Computed values

Compound & Space group & System & Functional & Remark & Result \\
\hline
bare Ru(0001) versus amorphous Si$_{3}$N$_{4}$ with 4.3 NH$_{2}$ and 4.3 NH per nm² & - & initial uptake of bis(ethylcyclopentadienyl)ruthenium after the inhibitor CF3COOH (100 Pa; a layer with a one-molecule gap in each cell wherever it stays), precursor at 10 Pa & transition-state theory on optB88-vdW//r²SCAN+rVV10 (no better than guessing on published processes) & r2SCAN+rVV10 missed its lab check on sticking probabilities; first steps on ideal surfaces, not a film's selectivity; one patch of a glass that a learned potential made; the slab has a lower form; this approach missed its lab check on selectivity; uptake on Si3N4 may be too high & decadic logarithm of the uptake rate ratio r(Ru(0001))/r(Si$_{3}$N$_{4}$) at 150 °C 11.0 \\
TiN (100), bare & - & reaction RuO4 → RuO3* + O* at a full inhibitor layer of CF3COOH (bound by CF3COOH → C2O2F3* + ½ H2; 5.6 per nm²), 1.78 nm² cell, gas at 10 Pa & transition-state theory on r²SCAN+rVV10 & not checked against measurements; from a constrained structure, not a true saddle; other bonds change too; the inhibitors move aside, over an unknown barrier; the top may be a constrained point on the way into the layer; with estimated vibrations & log k$_{b}$ (base 10, backward reaction, s⁻¹) at 250 °C -0.7 \\
H$_{2}$O$_{2}$ + SiH(OH)(PH$_{2}$)(SiH$_{3}$) reaction yielding H$_{2}$O + Si(OH)$_{2}$(PH$_{2}$)(SiH$_{3}$) in water & - & undissociated molecules at 1 mol/L in pure water, no explicit solvent & ωB97M-V/C-PCM//B3LYP-D4 & checked against only a few measurements & reaction free energy at 25 °C -434.2 kJ/mol \\
amorphous Al$_{2}$O$_{3}$ bearing 7.2 fluorine atoms per square nanometer & - & reaction SiMe3(NMe2) → SiMe3* + NMe2* (SiMe3(NMe2) = (dimethylamino)trimethylsilane), 1.11 nm² cell, gas at 10 Pa & transition-state theory on r²SCAN+rVV10 & this method missed its lab check on sticking probabilities; one patch of a glass that a learned potential made; the slab has a lower form; with estimated vibrations & log10 of the attempt frequency for reaction from the adsorbed state in s⁻¹ at 250 °C 13.3; log10 of the surface reaction rate constant relative to the adsorbed state, k in s⁻¹, T = 250 °C -6.3 \\
Cu/Cu(111), single adatom at a B-type step with alternating Cu and Mg edge atoms & - & - & transition-state theory on r²SCAN+rVV10 & this method missed its lab check on barriers; the adatom is metastable, as it's lower once it enters or rearranges the surface; the added element's arrangement is assumed; only a scale, as the barrier is under 3 kT & terrace hopping rate per path at 25 °C 1.3e+11 s⁻¹; terrace hopping rate per path at 100 °C 2.2e+11 s⁻¹; terrace hopping rate per path at 250 °C 4.2e+11 s⁻¹; terrace hopping rate per path at 400 °C 5.9e+11 s⁻¹ \\
gas-phase reaction AlMe2Cl + H2O → AlMe2(OH) + HCl & - & - & ωB97M(2)//ωB97M-V & not checked against measurements; the saddle lies below the separated products; the reactants first form a complex; the barrier from the reactants' complex may be much higher & ΔH^‡ at 298 K for one step, referenced to isolated reactants 1.3 kJ/mol \\
LiNbO$_{3}$ (lithium metaniobate) & R3c & LiNbO3-type structure, in compression along [0001], other stresses relaxed & DFT-r2SCAN & past the first instability in r2SCAN & ε$_{trans}$ along [2$\bar{1}$$\bar{1}$0] at ε$_{axial}$ = −18% 5.0 %; ε$_{trans}$ along [2$\bar{1}$$\bar{1}$0] at ε$_{axial}$ = −20% 5.4 %; ε$_{trans}$ along [2$\bar{1}$$\bar{1}$0] at ε$_{axial}$ = −22% 5.6 %; ε$_{trans}$ along [2$\bar{1}$$\bar{1}$0] at ε$_{axial}$ = −24% 5.5 %; ε$_{trans}$ along [2$\bar{1}$$\bar{1}$0] at ε$_{axial}$ = −26% 5.4 %; ε$_{trans}$ along [2$\bar{1}$$\bar{1}$0] at ε$_{axial}$ = −26.5% 5.4 % \\
amorphous indium-zinc oxide (2:1 In:Zn) & - & Zn atom (bonded to 4 O; 2.98 Å from the defect) at interstitial H (charge +1; as a hydroxyl; nearest metals In at 2.6 Å, In at 2.6 Å, Zn at 2.7 Å, Zn at 2.8 Å and Zn at 3.0 Å) & DFT-r2SCAN & such values missed their lab check; a learned potential made the glass; includes a lasting rearrangement of the glass & ⁶⁷Zn C_Q 23.2 MHz; quadrupole asymmetry parameter η 0.61 \\
reaction Al(C2H5)3(g) + Ni(CO)4(g) → NiAl(s) + 3 C2H4(g) + 4 CO(g) + 3/2 H2(g) & - & - & ωB97M-V with measured sublimation enthalpies and rev-vdW-DF2's formation energy of the solid & this method missed its lab check & ΔH$_{r}$ at 298 K 1.98 eV \\
reaction Si(CF$_{3}$)$_{3}$(g) + e⁻ → Si(CF$_{3}$)$_{2}$(g) + CF$_{3}$⁺(g) + 2e⁻ & - & - & B2GP-PLYP-D3(BJ)//ωB97X-D3(BJ) & not checked against measurements & thermochemical threshold at 0 K 11.34 eV \\
reaction Mo((CH3)3CN)2Cl2(g) + 2 Zn(C2H5)2(g) → Mo(s) + 2 Zn(C2H5)Cl(g) + 2 CH3C(CH2)CH3(g) + 2 C2H4(g) + 2 H2(g) + N2(g) & - & - & CCSD(T) with measured sublimation enthalpies & - & ΔH$_{r}$ at 298 K 0.97 eV \\
IrSi (iridium monosilicide) & Pnma & Ir randomly substituted for Si, 12.0 per 100 lattice sites, or 24% of the Si sites, atoms at rest, averaged over directions & PBEsol + Kubo-Greenwood & not checked against measurements; part may come from the host's own distortion; many defects may have changed form on relaxing; a cell changed shape, which a film might not allow & ρ$_{res}$ 202 uOhm cm; ratio of residual resistivity ρ$_{0}$ to defect content 17 μΩ cm per % of sites \\